Calculated properties

Task: estimate the RPBE at r2SCAN's lattice result for the Si–N complex (Si_Al–N_O) in rhombohedral perovskite lanthanum aluminate (C1-symmetric defect with net charge +1).
Answer: mean separation of the defect's silicon atom from 5 neighbouring oxygen atoms 1.825 Å and N-Si bond distance at the defect site 1.833 Å